Computed values

Within HSE06 ΔSCF on r²SCAN+rVV10 geometries, a C atom (in a molecule with no bond to the surface; bonded to O and 2 C; one of 2 alike) of intact adsorbed hexafluoroacetylacetone (enol) on amorphous SiO2 with 4.1 OH per nm² (coverage 0.69 per nm²) (remark: not checked against measurements; one small patch, and a learned potential made the glass; the surface is metastable, as it has a lower form) is found to have a core-level C 1s binding-energy shift (relative to C bonded to O and 2 C in gaseous Hhfac, a mean over 2 such atoms) of -0.72 eV.
Within r²SCAN-D4//ωB97X-D3(BJ), an intermediate of the gas-phase ligand exchange Ta((CH3)3CN)(N(CH3)2)3 + BCl3 → Ta((CH3)3CN)(N(CH3)2)2Cl + BCl2N(CH3)2 (singlet, with both the old and the new bonds) (remark: not checked against measurements) is found to have an enthalpy relative to the separated reactants at 298 K of -162.2 kJ/mol.
Within ωB97M-V/SMD//B3LYP-D4, the Ge(GeH3)F2-H + CH3CO3H reaction (Ge–H oxidation in water, Ge cluster model) (stepwise oxidative pathway, 1 M etchant, 3 added explicit waters) (remark: this method missed its lab check) is found to have an electronic energy ΔE of the prereaction complex referenced to the free reactants of -31.8 kJ/mol, an electronic energy ΔE of transition state 1 (hydrogen transfer and Ge–O bond formation) referenced to the free reactants of -14.9 kJ/mol, an adduct-intermediate electronic energy measured from the reactants at infinite separation of -14.7 kJ/mol and an electronic energy of the exit-channel complex relative to the separated-reactant asymptote of -431.1 kJ/mol.
Within HSE06 (relaxed in HSE06), the Cl-for-O substitution in amorphous In-Zn oxide with 1 In to every 5 Zn (at an O site with original In–O bond lengths of 2.04, 2.08 and 2.13 Å) (remark: a learned potential made the glass; not checked against measurements; one site in one model; the ion has left its site, so it's more like an interstitial near a neutral vacancy) is found to have an E_CBM - E(+/−) of -0.45 eV.
A C atom (bonded to 3 F and C) of intact adsorbed CF3COOH on bare (-111) surface of monoclinic HfO2 (surface coverage 0.76 nm⁻²) was studied in r²SCAN on r²SCAN+rVV10 geometries (remark: at best metastable, as a reacted form is lower; a bond of the surface opens), where its Q_Bader of C (ground state) equals 1.89 e, its Bader charge on C in the core-hole state, including the charge of the hole equals 0.94 e and its number of electrons gained by the adsorbate on core-hole formation from Bader analysis, which overestimates the charge transfer equals 0.23.
Within CCSD(T)//ωB97X-D3(BJ), gas-phase dissociative attachment (e + ZnCl(OAc) → OAc⁻ + ZnCl) (remark: not checked against measurements) is found to have an E_th (thermochemical, 0 K) of 1.40 eV.
Within r²SCAN+rVV10, the reaction AsH3(g) → AsH2* + H* (dissociative adsorption; AsH2 goes to the In atom and H to the Sb atom) at two bonded surface atoms (bare In and bare Sb) on clean InSb (110) (surface cell area 1.80 nm²) is found to have a d(As–In) at the TS (bond formed) of 2.80 Å, a d(H–Sb) at the TS (bond formed) of 2.06 Å, a d(As–H) at the TS (bond cleaved) of 2.10 Å and a lower bound on the size of the imaginary frequency along the reaction coordinate at the TS of 690 cm^-1.
Ca-Sn co-doped h-BN-like GaN (4.17% Ca, 4.17% Sn of cation sites), constrained to be planar (no applied stress, one SQS realization with cell contents Ga44Ca2Sn2N48) was studied in r²SCAN (remark: the same calculation in HSE06 missed its lab check), where its theoretical energy gap (counting any defect levels) equals 1.6 eV.
Within ωB97M-V/SMD//B3LYP-D4 with no outer waters, [Ba(C10H12N2O8)(H2O)2]²⁻ in aqueous solution (roughly dodecahedral, singlet, ligand bound by 2 amine N and 4 carboxyl O; ligand, in any protonation state: ethylenediaminetetraacetate) is found to have a smallest Ba–O_carboxyl WBI of 0.04, a highest Ba–O(carboxyl) Wiberg bond order of 0.06, a smallest WBI between Ba and a coordinated water molecule of 0.03 and a max Wiberg BO for Ba–aqua bonds of 0.04.
Within r²SCAN on PBEsol geometries, randomly distributed substitutional P on Al sites in RuAl (space group #221) (c = 6.1/100 per lattice site, or 12% relative to Al sites only) is found to have a DOS at E_F of 0.67 states/(eV atom).
Within r²SCAN, a Zn atom (bonded to 4 O and 1 H; to 4 O without the defect; 1.73 Å from the defect) at an O vacancy with one H 2.2 Å away (charge -1; as H on metal; the missing O was bonded to 2 Ga and 2 Zn; the metals nearest to the vacant site are Ga at 1.4 Å, Ga at 1.6 Å, Zn at 2.1 Å, Zn at 2.6 Å and Zn at 2.7 Å) in amorphous oxide of Ga and Zn in the atomic ratio 1:1 (remark: such values missed their lab check; a learned potential made the glass; metals trap two of the electrons; the sign means little, as η is near 1) is found to have a ⁶⁷Zn quadrupolar coupling constant C_Q of -13.4 MHz and an asymmetry parameter of the nuclear quadrupole interaction of 0.95.
Within DD-PBE0 on HSE06 geometries, In on Si's site next to interstitial Ni in diamond cubic Si (space group Fd-3m) (charge 0, spin 1/2, about Cs symmetry, nucleus: Si with 3 Si at 2.33 to 2.35 Å, 1 Ni at 2.35 Å and 1 In at 2.68 Å, 2.35 Å from the atom with the most spin, mean of 2 alike) (remark: the isotropic part lacks core polarization) is found to have a Si-29 contact hyperfine constant of -8.06 MHz and a ²⁹Si anisotropic HFCC A_aniso (A∥ = A_iso + 2A_aniso) of -12.9 MHz.
Within r²SCAN, H diffusion along the coincidence interface of Cu(111) with N-terminated wurtzite AlN(000-1) (13:9 surface unit cells, twist angle 13.9°, in-plane strain in AlN of -2.2% and -2.2%) (remark: this method missed its lab check; an idealized interface; some host atoms leave their sites in the lowest form; the cell's two interfaces act on each other across the thin layer) is found to have a ΔE(H_i) relative to the most stable H state there of 0.07 eV.
Within r²SCAN, a Zn atom (bonded to 4 O; 3.25 Å from the defect) at an O vacancy (charge 0; the missing O was bonded to 2 In and 2 Zn; nearest metals Zn at 1.7 Å, In at 2.1 Å, In at 2.1 Å, Zn at 2.7 Å and Zn at 3.3 Å) in amorphous oxide of In and Zn in the atomic ratio 1:2 (remark: not checked against measurements; a learned potential made the glass; it may ionize in a larger cell; with the core hole its sign may differ) is found to have a ΔE_B(Zn 1s, initial state) with respect to the pristine-film Zn average of -0.07 eV and a change in the atom's initial-state Zn 1s binding energy on introducing the defect of 0.02 eV.
Within HSE06 ΔSCF on r²SCAN+rVV10 geometries, an F atom (bonded to 2 In of the surface) of reacted F2 (split into 2 × F (on In)) on bare bixbyite In2O3(111) (coverage 0.56 per nm²) (remark: not checked against measurements; other products may be lower) is found to have a chemical shift ΔE_b of the fluorine 1s binding energy relative to fluorine bonded to fluorine in F2 vapour of -7.99 eV.
Within r²SCAN on r²SCAN+rVV10 geometries, a surface Zr atom (bonded to 6 O, and to C of the adsorbate; 1.4 Å below the adsorbate-free surface's top heavy atom) beside intact adsorbed GaMe3 on bare (-111) surface of monoclinic ZrO2 (surface coverage 0.75 nm⁻²) is found to have a Q_Bader of Zr (ground state) of 2.64 e and a Bader charge on Zr in the core-hole state, including the charge of the hole of 2.67 e.
Within r²SCAN, a complex of a Ca-on-Al substitution and a N-on-O substitution in alpha-Al2O3 (minimum-energy configuration at every charge state) (remark: its two charges lie on unlike sites or axes; not checked against measurements) is found to have an acceptor ionization energy (0/−) of 1.34 eV, a ∂(ε(0/-1) − E_VBM)/∂P of 2 meV/GPa and a d[E_C − ε(0/-1)]/dP of 47 meV/GPa.
CO loss from RhCl(CO)2* to give RhCl(CO)* and CO* on Rh(211) with a pre-existing adlayer of 7.5 CO per nm² (1.07 nm² surface supercell) was studied in harmonic transition-state theory on optB88-vdW//rev-vdW-DF2 (remark: the same calculation in rev-vdW-DF2 missed its lab check on clean surfaces' barriers; the saddle has no imaginary mode on a rigid slab; any barrier to entering the layer is left out; the saddle is mainly another motion than the bond's breaking; may be too fast, as any rise to the separated fragments isn't counted), where its common logarithm of the reaction probability per surface collision from the gas phase at 300 °C, layer blocking not included equals 0.0.
Fe diffusion by exchange with a vacancy in ZrC (space group #225) (substituting for C, as a complex with a vacant C site) was studied in optB86b-vdW on r²SCAN geometries (remark: not checked against measurements), where its binding energy of the solute–vacancy pair (positive values mean binding) equals 0.29 eV.
Within HISS, a Ge vacancy near the interface of Al2O3 on Ge(001) (3.3 Å into the Ge from interface 1, the upper (001) face of Ge against Al2O3, at a site bonded to 4 Ge, Fermi level at the VBM of Ge, against Ge) (remark: one site in one model; not converged with the cell's size; not checked against measurements) is found to have a defect formation energy in charge state -2 of 3.69 eV, a defect formation energy in charge state -3 of 4.58 eV and a defect formation energy in charge state -4 of 5.82 eV.
the aqueous oxidation of the Ge-Ge bond of Ge(GeH3)(SiH3)(OH)-GeH3 (a cluster model of SiGe) by peracetic acid (3 further explicit waters, etchant at 1 mol/L, one-step oxidation) was studied in ωB97M-V/C-PCM//B3LYP-D4 (remark: this method missed its lab check; the change with temperature is unreliable; ωB97M-V's barriers for Ge and SiGe are far above those from measured etch rates), where its log10 of the Eyring rate constant per bond (s⁻¹) at 80 °C and 1 M etchant equals -7.5.
Within r²SCAN+rVV10, initially bare tetragonal SrTiO3(001), TiO2-ended, after replacing 9.9 O per nm² by S (surface unit cell of 1.21 nm²) (remark: a rebuilt layer, which a real surface needn't reach; from a provisional projection) is found to have a pre-modification ⟨ICOHP(Ti–O)⟩ over unbroken backbonds of outward-displaced surface Ti coordinated by 3 added S of -5.05 eV and an average ICOHP of the intact Ti–O back bonds after modification for a lifted surface Ti atom bonded to 3 added S of -5.59 eV.
Within GGA-PBEsol, a single Ta adatom on Ir(111) under 1.5% of biaxial compression (remark: the same calculation in r2SCAN+rVV10 missed its lab check on metal adatoms) is found to have an adsorption energy relative to the free atom (negative = bound) of -8.596 eV.
initially bare ZrN(100), after adsorbing 14.3 F per nm² (0.84 nm² cell) was studied in r²SCAN+rVV10 (remark: a rebuilt layer, which a real surface needn't reach; the slab may be too thin), where its pre-modification mean Bader charge of surface Zr that becomes bonded to 1 added F equals 1.99 e, its mean QTAIM (Bader) atomic charge of surface Zr in the modified surface, 1 added F attached equals 2.42 e, its average initial length of the Zr–N back bonds left unbroken by the modification, for surface Zr atoms that bond to 1 added F equals 2.268 Å and its mean bond distance from surface Zr carrying 1 added F to its back-bonded N neighbours, intact bonds, after modification equals 2.274 Å.